First-principles data

1. B2 RuAl [Pm-3m], S on Ru's site: GGA-PBEsol (remark: not checked against measurements) ΔE_f at a hydrostatic volume change ΔV/V_0 = -1.5% 94 meV, ΔE_f at a hydrostatic volume change ΔV/V_0 = +1.5% -99 meV, E_f(ε) − E_f(0) for biaxial strain ε = -2% in the (001) plane 96 meV, E_f(ε) − E_f(0) for biaxial strain ε = +2% in the (001) plane -175 meV, ΔE^f (σ ∥ [100], ε = -1%) 18 meV, ΔE^f (σ ∥ [100], ε = +1%) -27 meV
2. InN(0001) surface with hydrogen adatoms, reaction AlCl3(g) + H* → AlCl2* + HCl(g) (exchange with a surface group; the molecule's Cl atom bonds to the surface group's H atom, and the rest of the molecule stays on the surface) at a surface In atom, H on 3 of every 4 surface atoms, 1.30 nm² slab cell: transition-state theory on RPBE//r2SCAN+rVV10 (remark: not checked against measurements) log10 of the rate in s⁻¹ per unoccupied site for gas-phase reactant at 1 Torr crossing the barrier at 400 °C -6.0, log10 of the rate in s⁻¹ per unoccupied site for gas-phase reactant at 1 Torr crossing the barrier at 550 °C -4.6, log10 of the rate in s⁻¹ per unoccupied site for gas-phase reactant at 1 Torr crossing the barrier at 700 °C -3.6, log₁₀ of the first-order rate constant for reaction from the adsorbed state, in s⁻¹, at 400 °C 0.8, log₁₀ of the first-order rate constant for reaction from the adsorbed state, in s⁻¹, at 550 °C 3.0, log₁₀ of the first-order rate constant for reaction from the adsorbed state, in s⁻¹, at 700 °C 4.5
3. low-cristobalite SiO₂(101) (single-silanol coverage: 4.9 nm⁻²), band of the antisymmetric Ru-C stretch of C bonded to O and Ru (one mode per cell) at the reacting site after the step O-Ru(C5H5)(CO)2* + H2O → O-Ru(OH)(CO)2* + CpH (earlier: RuCpEt(CO)2 binds at O-H and loses Et as C2H6), 1.6 nm² per periodic cell: GGA-PBEsol (remark: the product may have lower forms) average interatomic distance in the bonds that stretch 1.819 angstrom
4. Ar at the Σ7 (21-30)[0001] symmetric tilt grain boundary in hcp Ru, substituting on the most open Ru site, one solute atom per 0.61 nm²: r²SCAN (remark: this method missed its lab check) segregation energy ΔE_seg from a bulk Ru substitutional site (negative if bound) -3.22 eV
5. hexagonal GaN, (Ca_Ga + Mn_Ga) complex, charge -1, spin 2, about Cs symmetry, nucleus: Ga with 4 N at 1.91 to 1.97 Å, 3.22 Å from the atom with the most spin, mean of 2 alike: DD-PBE0 on HSE06 geometries (remark: the sign means little, as η is near 1) e²qQ/h for ⁶⁹Ga 9.91 MHz
6. diamond-cubic Ge [Fd-3m], Bi on Ge's site next to P on Ge's site, at the measured lattice, charge +1, spin 1/2, about Cs symmetry: PBEsol on HSE06 geometries (remark: this charge is never the stable one) total net spin on bismuth atoms 0.09 electrons, total net spin on germanium atoms 0.76 electrons, total net spin on phosphorus atoms 0.15 electrons
7. Mo substituting for Al near the interface of amorphous Al₂O₃ on single-layer MoS₂, 4-coordinated site (all O) in amorphous Al₂O₃, 2.9 Å away from interface 1: HSE06+D3(BJ) (remark: one site in one model; not converged with the cell's size; this method missed its lab check; includes rebonding) vertical charge transition level (+1 → +2, at the charge-+1 geometry) above the valence band edge of monolayer MoS₂ 0.29 eV, relaxation energy after the vertical transition from charge +1 to +2 1.22 eV, total mass-weighted displacement, +2/+1 4.1 amu^½ Å
8. H₂O(ads) → OH(ads) + H(ads) on acetylacetonate-covered Ir(211) (1.6 ligands/nm²), 1.82 nm² cell, acac: acetylacetonate: optB88-vdW//rev-vdW-DF2 (remark: not checked against measurements; the layer rearranges into a lower form than its reference; the layer has a lower arrangement that the search missed; the search may have missed a lower arrangement of the layer) ΔE_rxn (species adsorbed separately) -0.48 eV
9. amorphous indium gallium zinc oxide with an atomic ratio of In:Ga:Zn = 2:1:3, O atom (bonded to 2 In, 1 Ga and 1 Zn; to 1 In, 1 Ga and 1 Zn without the defect; 3.75 Å from the defect) at an O vacancy holding one H (charge +1; as H on metal; the missing O was bonded to 1 Ga and 2 Zn; nearest metals Ga at 1.8 Å, Zn at 1.9 Å, Zn at 2.1 Å, Zn at 2.9 Å and Ga at 3.3 Å): LAK on r2SCAN geometries (remark: such values missed their lab check; a learned potential made the glass) ¹⁷O C_Q 3.12 MHz
10. one added water molecule (whole or as two hydroxyls) in amorphous In-Zn oxide (In:Zn = 2:1), at a site beside a void where it rests at charge 0 as two hydroxyls, with O bonded to In at 2.26 Å, In at 2.27 Å, In at 2.31 Å, and O bonded to Zn at 1.99 Å, In at 2.18 Å, Zn at 2.25 Å: HISS (remark: a learned potential made the glass; not checked against measurements, and a related check on crystals missed; one site in one model) energy of the hydroxyl pair with respect to the undissociated molecule -0.94 eV
11. bare NiAl(110), surface Al atom (bonded to 6 Ni and 3 Al, and to Cl and W of the adsorbate; 0.1 Å above the adsorbate-free surface's top heavy atom) beside intact adsorbed WCl6, coverage 1.08 per nm²: r2SCAN on r2SCAN+rVV10 geometries (remark: partly dissociated, with a bond stretched by over 18%; may be in another magnetic state; at best metastable, as a reacted form is lower) ground-state partial charge on Al from Bader analysis 1.79 e, Bader charge on Al in the core-hole state, including the charge of the hole 0.32 e
12. MoO₂(acac)2 on Mo(321) with 5.4 Si/nm² preadsorbed, 1.67 nm² cell, acac: acetylacetonate: rev-vdW-DF2 shortest Mo-Si distance (adsorbate Mo, surface Si) 2.50 angstrom, shortest Mo(adsorbate)–Mo(surface) bond length 2.97 angstrom, shortest O-Mo distance (adsorbate O, surface Mo) 2.03 angstrom, maximum C–C bond distance in the adsorbate 1.50 angstrom, largest Mo-O bond length inside the adsorbate 2.16 angstrom, largest C-O bond length inside the adsorbate 1.29 angstrom
13. β-Si₃N₄(0001) with respective OH and NH surface densities of 6.0 and 6.0 nm⁻², reaction O-H* + WF6 → O-WF5* + HF (first ligand exchange), A_cell = 1.50 nm²: RPBE//r2SCAN+rVV10 (remark: r2SCAN+rVV10 missed its lab check on barriers; a lower path may exist) transition-state energy relative to the separated reactants 1.66 eV, reverse activation barrier E_a,r with respect to the adsorbed products 0.80 eV
14. Ti₂N [P4₂/mnm, #136], Zr dissolved, Δμ_i ≤ 0 and vacancy E_f ≥ 0 as the only bounds on the rich limits, no limits from other compounds: optB86b-vdW on r2SCAN geometries (remark: the same calculation in r2SCAN missed its lab check) equilibrium E_a for Ti-vacancy-assisted diffusion from the ground-state site, Ti-rich 6.06 eV, equilibrium activation energy Q for diffusion via Ti vacancies in the N-rich limit, measured from its lowest-energy site 3.89 eV
15. m-HfO₂, (W_Hf + V_O) complex, charge -2, spin 1, on the O site with 3 Hf at a mean 2.08 Å, about C1 symmetry, nucleus: Hf with 7 O at 2.05 to 2.26 Å, 3.73 Å from the atom with the most spin: DD-PBE0 on HSE06 geometries (remark: hardly checked against measurements for such a metal; the ground state is unsure; the isotropic part lacks core polarization) isotropic component of the ¹⁷⁷Hf hyperfine tensor 5.59 MHz, dipolar ¹⁷⁷Hf hyperfine coupling constant T (A∥ = a_iso + 2T) 0.29 MHz
16. clean α-Al₂O₃(0001), F atom (bonded to S, and to Al of the surface) of intact adsorbed SF4, θ = 0.73 nm⁻²: PBEsol ΔSCF on r2SCAN+rVV10 geometries (remark: not checked against measurements; partly dissociated, with a bond stretched by over 18%; at best metastable, as a reacted form is lower; less sure, as electrons probably drifted into a level that the hole pulls down) F 1s core-electron binding energy shift (ΔCEBE) from F attached to S by a bond of 1.66 Å in gaseous SF₄ -0.24 eV
17. Ti₃SiC₂ [P6₃/mmc, #194], vanadium interstitial defect: RPBE on r2SCAN geometries local magnetic moment on V 0 μB
18. ZrHfO₄ [Pc, #7], point defect Y_Hf, polar orthorhombic phase, Hf and Zr in alternate (001) planes, charge +1, spin 1, about C1 symmetry, nucleus: O with 1 Hf at 2.01 Å, 1 Zr at 2.13 Å and 1 Y at 2.40 Å, 2.36 Å from the atom with the most spin: PBEsol on HSE06 geometries (remark: a lower, rearranged state exists; the defect's images may have set the spin's place) isotropic ¹⁷O hyperfine constant A_iso -11.1 MHz, uniaxial hyperfine constant b of the oxygen-17 nucleus (A∥ = a + 2b) -23.2 MHz, quadrupolar coupling constant χ of oxygen-17 -4.54 MHz, integrated spin magnetization in the atom's Voronoi volume 0.312 electrons
19. SiMe4 adsorbed on bare TiN(111), ending in Ti, undissociated, 1.08 molecules/nm²: r2SCAN+rVV10 (remark: the slab's magnetism is unchecked; the slab's magnetism is probably much exaggerated; at best metastable, as a reacted form is lower in r2SCAN+rVV10) shortest adsorbate–surface C–Ti distance 2.50 angstrom, shortest adsorbate–surface H–Ti distance 2.11 angstrom, largest change in C-H bond length on adsorption 0.086 angstrom, largest change in Si-C bond length on adsorption 0.031 angstrom
20. BF3 adsorbed on chlorinated rutile TiO2(110), with 2.6 terminal Cl and 2.6 bridging Cl per nm², coverage 0.87 per nm², intact: RPBE-D3//r2SCAN+rVV10 (remark: not checked against measurements; depends on the slab's thickness) adsorption energy E_ads (negative = exothermic) -0.09 eV
21. amorphous In-Ga oxide (In:Ga = 1:5), O atom (bonded to 3 Ga; 3.18 Å from the defect) at interstitial H (charge -1; as H on metal; nearest metals Ga at 1.5 Å, In at 2.5 Å, Ga at 2.8 Å, Ga at 2.9 Å and Ga at 3.2 Å): LAK on r2SCAN geometries (remark: such values missed their lab check; a learned potential made the glass; usually not the lowest form at this charge) ¹⁷O C_Q 4.88 MHz
22. amorphous Si₂N₂O surface with 1.7 NH₂/nm², 3.4 OH/nm² and 3.4 NH/nm², etch step (*N)(*O)2Si(NH2) + HCl(g) → (*O)2SiCl(NH2) + *NH (HCl breaking the Si-N back bond), Si site, starting coordination 2 O (1.63, 1.64 Å) + 2 N (1.71, 1.72 Å), rupture of the 1.72 Å bond, lateral cell area 1.18 nm²: HSE06-D3(BJ)//r2SCAN+rVV10 (remark: one patch of a glass that a learned potential made; one site of one small amorphous model; the surface is metastable, as it has a lower form) computed electronic band gap of the thin slab prior to the step, with surface states included 5.19 eV, highest occupied orbital energy of the initial slab on the absolute vacuum scale -6.25 eV, lowest unoccupied orbital energy of the initial slab on the absolute vacuum scale -1.06 eV
23. cubic TiSrO₃, point defect Re_Sr: r²SCAN QTAIM charge of the Re atom with the defect in the +5 charge state 3.07 e, QTAIM charge of the Re atom with the defect in the +4 charge state 2.80 e, QTAIM charge of the Re atom with the defect in the +3 charge state 2.47 e, QTAIM charge of the Re atom with the defect in the +1 charge state 1.86 e
24. NiCl₂ + SiF₂ → Ni(SiClF₂)Cl (insertion, gas phase): ωB97X-D3(BJ) (remark: the bond is only partly broken in the product) entropy of reaction at 298 K and 1 bar -162.7 J/(mol K), ZPE contribution to the enthalpy of reaction 8.6 kJ/mol
25. gaseous Cu(acac)(OH2), name: (acetylacetonato)(aqua)copper: G0W0@ωB97X-D3(BJ)//ωB97X-D3(BJ) (remark: not checked against measurements) E_B of occupied level 13 (numbered from the HOMO, degenerate levels grouped) 14.2 eV, E_B of occupied level 14 (numbered from the HOMO, degenerate levels grouped) 14.7 eV, E_B of occupied level 15 (numbered from the HOMO, degenerate levels grouped) 15.8 eV, E_B of occupied level 16 (numbered from the HOMO, degenerate levels grouped) 16.0 eV, E_B of occupied level 17 (numbered from the HOMO, degenerate levels grouped) 17.1 eV, E_B of occupied level 18 (numbered from the HOMO, degenerate levels grouped) 18.9 eV
26. amorphous indium gallium zinc oxide with an atomic ratio of In:Ga:Zn = 3:2:1, H atom (neighbours Ga at 1.58 Å (which has 3 O), Ga at 1.79 Å (3 O); nearest O at 2.39 and 2.62 Å; H at 2.17 Å) at an O vacancy holding two H (charge 0; as two H on metals; the missing O was bonded to 2 In and 2 Ga; nearest metals Ga at 1.6 Å, Ga at 1.9 Å, In at 2.9 Å, In at 3.4 Å and In at 3.5 Å): HSE06 on r2SCAN geometries (remark: such values missed their lab check, which had only other elements; a learned potential made the glass; includes a lasting rearrangement of the glass) NQCC C_Q for ²H 0.109 MHz, EFG asymmetry parameter η 0.11
27. In₂O₃ in the amorphous phase, H on metal at an O vacancy holding one H (charge -1; with two electrons trapped on metals): r²SCAN (remark: such values missed their lab check, which had only other elements; a learned potential made the glass; most sites may ionize in a larger cell; some sites aren't minima in HSE06; some sites include a lasting rearrangement of the glass; most sites are probably less stable than at charge +1) avg. absolute ²H QCC (C_Q, 9 sites) 0.046 MHz, smallest absolute ²H quadrupole coupling constant C_Q among 9 sites 0.035 MHz, maximum magnitude of the ²H quadrupolar coupling constant C_Q over 9 sites 0.063 MHz, ²H C_Q magnitude std. dev. (1σ, 9 sites) 0.010 MHz, ⟨abs(C_Q)⟩ of ²H over 4 sites bonded to 1 In 0.050 MHz, ⟨abs(C_Q)⟩ of ²H over 4 sites bonded to 2 In 0.044 MHz
28. m-ZrO₂, (Ca_Zr + V_O) complex, charge -1, spin 1/2, on the O site with 3 Zr at a mean 2.09 Å, about C1 symmetry, nucleus: Zr with 7 O at 2.06 to 2.27 Å, 3.4 Å from the atom with the most spin: HSE integrated spin magnetization in the atom's Voronoi volume 0.007 electrons, s-orbital spin population in the atom's PAW sphere 0.002 electrons, d-projected spin magnetization within the atom's PAW sphere 0.005 electrons
29. monoclinic Ga₂O₃, Ga-site vanadium, Ga site with O coordination number 6 and average bond distance 2.00 Å, supercell moment 1 μB for charge +1, 2 μB for charge 0: HSE06 + one-dimensional multiphonon theory (remark: the host also self-traps holes; other routes probably dominate; such values missed their lab check badly, and real capture can be far faster) direct multiphonon hole capture cross-section at 300 K, charge state 0 1.4e-22 cm², direct multiphonon hole capture cross-section at 150 K, charge state 0 6.9e-23 cm², direct multiphonon hole capture cross-section at 450 K, charge state 0 4.7e-22 cm², nonradiative hole capture coefficient at 300 K, direct multiphonon emission, for a centre initially in charge state 0 8.5e-16 cm³/s, E_a(σ_p) near 300 K, q = 0 before capture 0.06 eV
30. Ta-substituted R3m InGaZnO₄ (Zn-site fraction 6.25%, dopant density 7.7×10²⁰ cm⁻³), crystalline, Ga and Zn in distinct layers, ordered neutral dopants, lattice constants fixed at pristine r2SCAN values, dopant site symmetry m, SOC neglected: r²SCAN (remark: not checked against measurements) Fermi energy measured from the bottom of the conduction band in the dopant-free host with as many added electrons and a uniform neutralizing background 1.742 eV
31. Ga at the Al site near the Al₀.₂₅Ga₀.₇₅N(0001) interface with Al₂O₃ on top, 4.8 Å into the amorphous Al2O3 from interface 2, the N face, (000-1), of Al0.25Ga0.75N against Al2O3, at a site bonded to 5 O, Fermi level at the VBM of Al0.25Ga0.75N, against α-Ga and fcc Al: HISS (remark: one site in one model; a hybrid's energy for a metal is a doubtful reference; not checked against measurements) ΔE_f, charge state 0 3.31 eV
32. InP(110) at zero adsorbate coverage, etch step *InCl + HCl(g) → *InCl-Cl + H (on 1 P), where Cl is shared with In (HCl splitting its H-Cl bond; once the site has reacted with 1 HCl), 1.47 nm² slab cell: r2SCAN+rVV10 (remark: the product is barely a minimum) d(In–Cl) of the new bond in the product 2.58 angstrom